Calculated properties

When unstrained KF (Fm-3m) is measured, the band gap is 10.8 eV. HSE06@PBE gives rocksalt potassium fluoride (under uniaxial strain of +1.5% in the [111] direction, other dimensions fixed) a calculated Eg^dir of 8.325 eV.
DFT (PBEsol) predicts that NbTaS₄ (P2/m, #10) (pressure: 1 GPa) has an electronic density of states near the Fermi level (within about 0.2 eV) of 0.493 states/eV per atom.
DFT (PBEsol) gives ScZnTl (P6₃/mmc, #194) a V/N of 19.7 Å³/atom.
RPBE predicts that an atomically thin sheet of WMoSe₂Te₂ (remark: doubtful) has an E_vac − EF of 4.15 eV.
DFT (PBEsol) predicts that AuAlTe2 (P3m1) (-3.6% biaxial strain in the (0001) plane, other dimensions held) has an electronic density of states near the Fermi level (within about 0.2 eV) of 0.289 states/eV per atom, a mean Fermi speed of 3.700 10⁵ m/s, a strain energy of 27.67 meV/atom and a mean in-plane stress σ∥ (positive = tensile) of -4.411 GPa.
DFT (LDA) gives InGaAsBi (Pmm2, #25) a Hill shear modulus of 24.09 GPa and an E_Hill of 62.55 GPa.
DFT (PBE) predicts that Hg8SSe4Te3 (P3m1) has a V/N of 32.6 Å³/atom.
DFT (r2SCAN) gives rhenium (P6₃/mmc, #194) (+3% uniaxial strain parallel to [0001]) an electronic density of states near the Fermi level (within about 0.2 eV) of 0.655 states/eV per atom, a mean Fermi speed of 6.002 10⁵ m/s, a strain energy of 23.76 meV/atom and a uniaxial stress (tension positive) of 16.98 GPa.